[LDA] ScGe₂SbSe₅ (space group P3m1): average electron effective mass = 0.60 m₀
[AM05] vacancy-ordered double perovskite K₂SnBr₆ (space group Fm3̄m), +1.6% (001) biaxial strain: average electron effective mass = 0.33 m₀
[PBEsol] corundum-type In₂O₃: average electron effective mass = 0.16 m₀ [measured: In2O3 (Ia-3): electron mass 0.3 m_e (density-of-states)]
[PBEsol] ScTaO₄ (space group Cmmm) (remark: doubtful): average electron effective mass = 0.83 m₀
[SCAN] Al₃P₂As (space group P3m1), +0.8% (0001) biaxial strain: average electron effective mass = 0.33 m₀
[PBE] MgSc₂Se₄ (space group Fd3̄m), at the lattice parameters of MgSc₂S₄: average electron effective mass = 0.40 m₀
[LDA] GeSnBr₂I₂ (space group R3m): average electron effective mass = 0.33 m₀
[PBEsol] Y₅LuTa₂O₁₄ (space group C2/m), at the lattice parameters of LaY₅Ta₂O₁₄ (remark: doubtful): average electron effective mass = 1.76 m₀
[PBE] Y₄CdAs₄S (space group R3m): average electron effective mass = 0.35 m₀
[LDA] Zn₂As₂O₇ (space group C2/m), at the lattice parameters of Zn₂V₂O₇: average electron effective mass = 0.28 m₀
[PBEsol] Ba₂SrTi₃O₉ (space group P4/mmm), -4.5% axial strain in the [100] direction: average electron effective mass = 0.57 m₀
[r2SCAN] ScGaP2O8 (space group P-4), +1% biaxial strain in the (001) plane: average electron effective mass = 0.67 m₀
[PBE+D3(BJ)] InGa₃Te₄ (space group P3m1) (remark: doubtful: the gap is so narrow that the bands may be inverted): average electron effective mass = 0.35 m₀
[LDA] Pb₂GeSiO₈ (space group P3): average electron effective mass = 0.61 m₀
[PBE] Zr₃TiO₈ (space group Amm2), uniaxial strain ∥ [100]: -1.5%, transverse dimensions constant (remark: doubtful): average electron effective mass = 2.46 m₀
[PBE] LaYLu₂O₆ (space group P4/mmm): average electron effective mass = 0.69 m₀
[r2SCAN] galena (PbS) (space group Fm3̄m), under 3 GPa pressure: average electron effective mass = 0.16 m₀ [measured: PbS (Fm-3m): electron mass 0.16 m_e (300 K, n-type, 1-17e17 cm-3, apparent Faraday mass assuming spherical energy surfaces, Faraday rotation)]
[LDA] HfSnO₄ (space group Pmmm): average electron effective mass = 0.30 m₀
[PBE+D3(BJ)] LaAgSeTe (space group R3m) (remark: doubtful: the cell's symmetry or starting geometry may have kept it from a lower structure): average electron effective mass = 0.66 m₀
[GLLB-SC] InAl₃Sb₄ (space group Amm2) (remark: doubtful): average electron effective mass = 0.16 m₀
[r2SCAN] CsAsF₆ (space group R3̄), at the lattice parameters of CsSbF₆: average electron effective mass = 0.90 m₀
[PBE] CsCrF₃ (space group C2/m) (remark: doubtful): average electron effective mass = 2.47 m₀
[LDA] PbSc₂B₂O₇ (space group R32) (remark: doubtful): average electron effective mass = 1.92 m₀
[PBEsol] Ga₄AlN₅ (space group I4̄m2), +0.75% (100) biaxial strain: average electron effective mass = 0.18 m₀
[PBEsol] HfGeO₄ (space group Pmmn): average electron effective mass = 0.27 m₀
[PBE] Al₂AsSb (space group P3m1), -1% axial strain in the [0001] direction (remark: doubtful: the gap is so narrow that the bands may be inverted): average electron effective mass = 0.09 m₀
[mBJ] GaScO₃ (space group R3m): average electron effective mass = 0.41 m₀
[PBE+D3(BJ)] InGaSeS (space group P3m1), under 1 GPa pressure: average electron effective mass = 0.12 m₀
[PBEsol] YGaAl2N4 (space group P-42m), +1.8% shear strain between [110] and [001]: average electron effective mass = 0.24 m₀
[PBEsol] ScAlO3 (space group R-3c), at 10 GPa: average electron effective mass = 2.04 m₀
[r2SCAN] CsH2PO3Te (space group Cm): average electron effective mass = 0.82 m₀
[LDA] YBi₂O₄Cl (space group P4/mmm), +2.25% axial strain in the [001] direction: average electron effective mass = 0.27 m₀